Calculated properties

formula; space group; method; V/N [Å³/atom]
Ru4CoAl5; P4/mmm; DFT (PBEsol); 12.8
As2In7Sb5; R3m; hybrid DFT (HSE06); 33.2